Calculated properties

According to r²SCAN, cubic IrCaP (P213) has a net moment of 0.00 μB/atom. According to GGA-PBE, tetragonal Ga2PdLi2 (I41/amd) has a net moment of 0.00 μB/atom. At the r²SCAN level, tetragonal Be3ZnSe4 (I-42m) shows a net moment of 0.00 μB/atom. At the GGA-PBE level, hexagonal Au2Ac (P6/mmm) shows a net moment of 0.00 μB/atom. At the r²SCAN+rVV10 level, GeSb4Te4 (P-3m1) shows a net moment of 0.00 μB/atom. At the r²SCAN+rVV10 level, orthorhombic NiNa2O2 (Immm) shows a net moment of 0.00 μB/atom. At the r²SCAN level, tetragonal ZnThPN (P4/nmm) shows a net moment of 0.00 μB/atom. At the r²SCAN level, Li2VO3(OH) (Pmn21) shows a net moment of 0.00 μB/atom. According to r²SCAN, Cs2CaSnO4 (P21/m) has a net moment of 0.00 μB/atom. According to r²SCAN, trigonal ZnCuYP2 (P3m1) has a net moment of 0.00 μB/atom. According to r²SCAN+D4, orthorhombic ZrCl4 (Fdd2) has a net moment of 0.00 μB/atom. According to r²SCAN, orthorhombic PdP2 (Cmmm) has a net moment of 0.00 μB/atom. At the r²SCAN+rVV10 level, rhombohedral NaAsF6 (R-3) shows a net moment of 0.00 μB/atom. According to r²SCAN, cubic perovskite CaKF3 has a net moment of 0.00 μB/atom. At the r²SCAN level, orthorhombic Y2CoCH2 (Immm) shows a net moment of 0.00 μB/atom. At the r²SCAN level, Sc2Zr3S7 (P-1) shows a net moment of 0.00 μB/atom.